Simulation summary

Formula  Space group  System  Functional  Calculated band gap E<sub>g</sub> [eV]  measured
InBN<sub>2</sub>  No. 115  +1% biaxial strain in the (001) plane  PBEsol  0.80  -
NaMgAs  P4/nmm  +2% biaxial strain in the (001) plane  TASK  3.12  -
RuNi  R-3m  -  PBE  0.00  -
Ti-Ta-W compound TiTaW<sub>2</sub>  No. 99  -  PBE  0.00  -
Sr<sub>4</sub>H<sub>4</sub>BrCl<sub>3</sub>  No. 107  -  HSE06@PBE  5.10  -
Al2Sn  Fm-3m  on the lattice of Mg2Sn  r2SCAN+D3(BJ)-ATM  0.00  -
cesium lead chloride Cs<sub>2</sub>PbCl<sub>6</sub>  No. 225  +2.4% biaxial strain in the (001) plane  PBEsol+D3(BJ)  1.27  -
B2 AlRh  No. 221  -0.5% uniaxial strain along [111]  r2SCAN  0.00  -
BAlN<sub>2</sub>  No. 156  -  PBE  4.19  -
ceria (CeO<sub>2</sub>)  -  +1% uniaxial strain along [111]  HSE06  3.58  unstrained CeO2 (Fm-3m): band gap 3.2 eV (approximate value)
ordered Ba<sub>0.25</sub>Sr<sub>0.75</sub>Te  No. 221  -  HSE06@PBE  2.30  -
barium cadmium fluoride BaCdF<sub>4</sub>  No. 123  -  HSE06@PBE  6.02  -
zinc-blende GaAs  -  +1.2% biaxial strain in the (001) plane  HSE03  1.04  unstrained GaAs (zincblende, F-43m): band gap 1.43 eV
wurtzite ZnO  -  +1.5% biaxial strain in the (0001) plane  r2SCAN  1.25  unstrained ZnO (P63mc): band gap 3.37 eV (300 K)
BaTiF6  R-3m  on the lattice of BaGeF6  B3LYP  6.75  -
Co-Rh-Al compound Co<sub>2</sub>RhAl<sub>3</sub>  No. 164  -  revTPSS  0.00  -